Computed values

## amorphous InGaZnO4, Zn atom (bonded to 4 O; to 3 O without the defect; 3.47 Å from the defect) at an O vacancy holding one H (charge -1; as H on metal; the missing O was bonded to 1 In, 1 Ga and 2 Zn; nearest metals Zn at 1.9 Å, Zn at 2.1 Å, In at 2.7 Å, Ga at 2.7 Å and Zn at 3.1 Å)
LAK on r²SCAN geometries results
remark: such values missed their lab check; a learned potential made the glass; metals trap two of the electrons, and in HSE06 such forms are almost never as stable as charge +1
⁶⁷Zn quadrupole coupling C_Q (eQV_zz/h): 7.6 MHz